{"formula": "triclinic TlCu2HfBr8", "sg": "P-1", "xc": "r2SCAN+rVV10", "unsigned on-site spin magnetic moment (Cu, w/ SOC) [μB]": 0.28}
{"formula": "triclinic AmCl4", "sg": "P-1", "xc": "r2SCAN+rVV10", "unsigned on-site spin magnetic moment (Am, w/ SOC) [μB]": 5.56, "net μ_spin (SOC) [μB per formula unit]": 5.84}
{"formula": "tetragonal Zr10CrSb4As", "sg": "I422", "xc": "r2SCAN meta-GGA", "unsigned on-site spin magnetic moment (Cr, w/ SOC) [μB]": 2.83}
{"formula": "orthorhombic BaAuPuS3", "sg": "Cmcm", "xc": "r2SCAN meta-GGA", "unsigned on-site spin magnetic moment (Pu, w/ SOC) [μB]": 4.56, "net μ_spin (SOC) [μB per formula unit]": 4.84}
{"formula": "hexagonal Ba6RhSb2", "sg": "P-62m", "xc": "r2SCAN+rVV10", "unsigned on-site spin magnetic moment (Rh, w/ SOC) [μB]": 0.15}
{"formula": "monoclinic KCuHgCl5", "sg": "C2/c", "xc": "r2SCAN+U+rVV10", "unsigned on-site spin magnetic moment (Cu, w/ SOC) [μB]": 0.59}
{"formula": "tetragonal TiTa2Nb5", "sg": "I4/mmm", "xc": "r2SCAN meta-GGA", "unsigned on-site spin magnetic moment (Ti, w/ SOC) [μB]": 0.60, "net μ_spin (SOC) [μB per formula unit]": 1.64}
{"formula": "Eu3MgTa2O9", "sg": "P-3m1", "xc": "r2SCAN meta-GGA", "unsigned on-site spin magnetic moment (Eu, w/ SOC) [μB]": 6.79, "net μ_spin (SOC) [μB per formula unit]": 20.93}
{"formula": "orthorhombic BaEuSn", "sg": "Pnma", "xc": "r2SCAN meta-GGA", "unsigned on-site spin magnetic moment (Eu, w/ SOC) [μB]": 6.92}
{"formula": "trigonal NaPbCuF6", "sg": "P312", "xc": "r2SCAN meta-GGA", "unsigned on-site spin magnetic moment (Cu, w/ SOC) [μB]": 1.18}
{"formula": "MnPd4Te", "sg": "C2/m", "xc": "r2SCAN meta-GGA", "unsigned on-site spin magnetic moment (Mn, w/ SOC) [μB]": 4.24}
{"formula": "monoclinic KReF5", "sg": "C2/c", "xc": "r2SCAN meta-GGA", "unsigned on-site spin magnetic moment (Re, w/ SOC) [μB]": 1.38}